Computed values

4H-polytype SiC, (000-1) surface with bilayer steps, remaining dangling bonds terminated by H, reaction SiCl3CH3(g) → SiCl2CH3* + Cl* (dissociative adsorption; SiCl2CH3 goes to the C atom and Cl to the Si atom) at an atom of a step's edge and a top atom bonded to it (bare Si and bare C), 2.62 nm² cell; rev-vdW-DF2//r2SCAN+rVV10 (remark: not checked against measurements); adsorption energy before reaction (negative if bound): -0.52 eV; reaction energy (from the separated reactants to the product): -3.08 eV
2×1-reconstructed Si(001), otherwise Br-terminated, reaction Ge2H6(g) → GeH3* + GeH3* (dissociative adsorption) at the two atoms of one dimer (bare Si and bare Si), 2.36 nm² cell; HSE06-D3(BJ)//r2SCAN+rVV10 with a ωB97M-V cluster correction (remark: not checked against measurements); adsorption energy before reaction (negative if bound): -0.84 eV; reaction energy (from the separated reactants to the product): -2.67 eV
bare Ti(0001), etch step CH3F(g) → CH3 (on 3 Ti) + F (on 3 Ti) (CH3F breaking its C-F bond), 1.19 nm² cell; RPBE//r2SCAN+rVV10 (remark: not checked against measurements; its electronic state is in doubt; r2SCAN+rVV10's magnetism here may be an artefact); adsorption energy before reaction (negative if bound): 0.00 eV; reaction energy (from the separated reactants to the product): -3.41 eV
low-cristobalite SiO₂(101) carrying 4.9 single silanol (≡Si–OH) sites per nm², etch step (*O)HfF3 + HCl(g) → *OH + HfClF3(g) (HCl breaking the last Hf-O back bond; once the site has reacted with 2 HF; Hf in place of the reacting Si atom; the site also has a dative bond to *OH), 1.63 nm² cell; r2SCAN+rVV10 (remark: not checked against measurements; the reference surface relaxed to a lower form); adsorption energy before reaction (negative if bound): -0.39 eV; reaction energy (from the separated reactants to the separated products): 1.14 eV; reaction energy (from the separated reactants to the separated products, at the best site found): 1.04 eV
Ge(100)-(2×1):Cl with one Cl on each dimer atom, etch step (*Ge)2(*GeCl)GeCl + Cl2(g) → (*Ge)2GeCl2 + *GeCl2 (Cl2 breaking the Ge-Ge dimer bond), 1.28 nm² cell; RPBE//r2SCAN+rVV10 (remark: not checked against measurements); adsorption energy before reaction (negative if bound): 0.12 eV; reaction energy (from the separated reactants to the product): -0.15 eV
α-AlF3(01-12) with one added AlF3 unit, ligand transfer F* + BBr3 → Br* + BFBr2, which hands Br to the added Al atom (originally bonded to 5 F), 1.92 nm² cell; r2SCAN+rVV10 (remark: not checked against measurements); adsorption energy before reaction (negative if bound): -0.74 eV; reaction energy (from the separated reactants to the separated products): -0.34 eV; reaction energy (from the separated reactants to the adsorbed products, before desorption): -1.10 eV; desorption energy of the gaseous product: 0.76 eV
β-Si₃N₄(0001) surface terminated with 6.0 F and 6.0 NH per nm², ligand transfer F* + Al(CH3)3 → CH3* + AlF(CH3)2, which hands CH3 to a top Si atom (originally bonded to 3 N and 1 F), 1.50 nm² cell; RPBE//r2SCAN+rVV10 (remark: not checked against measurements); adsorption energy before reaction (negative if bound): 0.17 eV; reaction energy (from the separated reactants to the separated products): -0.29 eV; reaction energy (from the separated reactants to the adsorbed products, before desorption): -0.05 eV; desorption energy of the gaseous product: -0.24 eV
HfF₄ (amorphous), ligand transfer F* + SiHCl(CH3)2 → Cl* + SiHF(CH3)2, which hands Cl to a top Hf atom (originally bonded to 6 F), 1.39 nm² cell; ωB97M-V//r2SCAN+rVV10 (remark: not checked against measurements; one site of one small amorphous model); adsorption energy before reaction (negative if bound): -0.88 eV; reaction energy (from the separated reactants to the separated products): -0.21 eV; reaction energy (from the separated reactants to the adsorbed products, before desorption): -1.11 eV; desorption energy of the gaseous product: 0.90 eV
fluorinated α-Al₂O₃ (0001) surface with an F coverage of 15.3 nm⁻², ligand transfer F* + SiCl3(CH3) → Cl* + SiFCl2(CH3), which hands Cl to a top Al atom (originally bonded to 3 O and 3 F), 1.37 nm² cell; rev-vdW-DF2//r2SCAN+rVV10 (remark: not checked against measurements); adsorption energy before reaction (negative if bound): -0.29 eV; reaction energy (from the separated reactants to the separated products, in the surface's lowest form found): 0.64 eV
H-covered Si(001)-2×1, reaction Cl(g) + H* → HCl(g) (abstraction by a radical) at a surface Si atom, 2.36 nm² cell; r2SCAN+rVV10 (remark: not checked against measurements; an electron probably moves on adsorption; other bonds change too; the surface has already gained unpaired spins); adsorption energy before reaction (negative if bound): -1.78 eV
Si₀.₅Ge₀.₅(100)(2×1) with one Cl per dimer atom, etch step (*Ge)2GeCl2 + Cl2(g) → (*Ge)GeCl3 + *GeCl (Cl2 breaking the Ge-Ge back bond; once the site has reacted with 1 Cl2), at a site where one Ge atom starts bonded to Cl at 2.14, Cl at 2.25, Ge at 2.43, Ge at 2.53 Å, 1.22 nm² cell; ωB97M-V//r2SCAN+rVV10 (remark: not checked against measurements; includes the strain of a crowded layer; one random arrangement of the alloy); adsorption energy before reaction (negative if bound): -0.19 eV; reaction energy (from the separated reactants to the product): -2.43 eV
δ-ZnCl2(100), ligand transfer Cl* + Al(CH3)3 → CH3* + AlCl(CH3)2, which hands CH3 to a top Zn atom (originally bonded to 4 Cl), 1.82 nm² cell; r2SCAN+rVV10 (remark: not checked against measurements); adsorption energy before reaction (negative if bound): -0.49 eV; reaction energy (from the separated reactants to the separated products): 0.45 eV; reaction energy (from the separated reactants to the adsorbed products, before desorption): -0.14 eV; desorption energy of the gaseous product: 0.59 eV; reaction energy (from the separated reactants to the separated products, in the surface's lowest form found): 0.24 eV
amorphous AlOF, ligand transfer F* + Hacac → acac* + HF, which hands acac to a top Al atom (originally bonded to 4 F and 2 O), 1.39 nm² cell; r2SCAN+rVV10 (remark: not checked against measurements; one site of one small amorphous model; the starting site has a lower form); adsorption energy before reaction (negative if bound): -1.43 eV; reaction energy (from the separated reactants to the separated products, in the surface's lowest form found): -0.69 eV
monoclinic HfO₂(-111) slab with a hydroxylated surface, OH densities 2.3 per nm² (terminal) and 2.3 per nm² (bridging), etch step *Hf + *OH + HBr(g) → *Hf-Br + H2O(g) (HBr turning OH into H2O), 1.31 nm² cell; RPBE//r2SCAN+rVV10 (remark: not checked against measurements); adsorption energy before reaction (negative if bound): 0.04 eV; reaction energy (from the separated reactants to the separated products): -0.46 eV; reaction energy (from the separated reactants to the adsorbed products, before desorption): -0.94 eV; desorption energy of the gaseous product: 0.48 eV
wurtzite ZnO(0001) with a bridging hydroxyl coverage of 5.6 OH/nm², reaction O-H* + Sn(NMe2)4 → O-Sn(NMe2)3* + HNMe2 (first ligand exchange), 1.08 nm² cell; rev-vdW-DF2//r2SCAN+rVV10 (remark: not checked against measurements; the polar slab has an unscreened field); adsorption energy before reaction (negative if bound): -1.93 eV; reaction energy (from the separated reactants to the separated products): -1.54 eV; reaction energy (from the separated reactants to the separated products, at the best site found): -1.89 eV; reaction energy (from the separated reactants to the adsorbed products, before desorption): -2.21 eV; desorption energy of the gaseous product: 0.67 eV
hydroxylated hexagonal La₂O₃(0001) at a coverage of 10.0 OH per nm², reaction O-H* + ZrCp(NMe2)3 → O-Zr(C5H5)(NMe2)2* + HNMe2 (first ligand exchange), 1.20 nm² cell; RPBE//r2SCAN+rVV10 (remark: not checked against measurements); adsorption energy before reaction (negative if bound): 1.06 eV; reaction energy (from the separated reactants to the separated products): -0.10 eV; reaction energy (from the separated reactants to the separated products, at the best site found): -0.11 eV; reaction energy (from the separated reactants to the adsorbed products, before desorption): 0.43 eV; desorption energy of the gaseous product: -0.53 eV
H/Si(001)-(2×1) with one subsurface P atom under the active site, reaction SiCl2(g) + H* → SiHCl2* (insertion in a surface bond) at a surface Si atom, 2.36 nm² cell; rev-vdW-DF2//r2SCAN+rVV10 (remark: not checked against measurements); adsorption energy before reaction (negative if bound): -0.53 eV
hydroxylated MgO(111) with 13.1 bridging OH per nm², reaction O-H* + MoO2Cl2 → O-MoO2Cl* + HCl (first ligand exchange), 0.91 nm² cell; RPBE//r2SCAN+rVV10 (remark: not checked against measurements); adsorption energy before reaction (negative if bound): -0.14 eV; reaction energy (from the separated reactants to the separated products): -0.42 eV; reaction energy (from the separated reactants to the separated products, at the best site found): -0.41 eV; reaction energy (from the separated reactants to the adsorbed products, before desorption): -0.54 eV; desorption energy of the gaseous product: 0.12 eV